First-principles data

We ran r2SCAN+rVV10 on LiSrAgTe2 (space group P3m1) and found that its electron Fröhlich coupling constant α is 0.64, its large-polaron binding energy E_p (electrons) is 15.0 meV, its Fröhlich hole–LO-phonon coupling constant α is 1.01, its binding energy of the large hole polaron is 23.7 meV, its static dielectric constant ε_0 in the Fröhlich polaron model is 10.5 and its average LO phonon energy is 23 meV.